First-principles data

parallel-stacked bilayer BN (Ab Bc registry), anions in capital letters, lowest plane first, electric field D/ε0 applied along the stacking axis, positive bottom to top, atoms not allowed to move | HSE06 on r²SCAN+rVV10 geometries (remark: not checked against measurements) | out-of-plane electronic polarisability per unit area over ε_0 (gradient of the potential step against field) 4.04 Å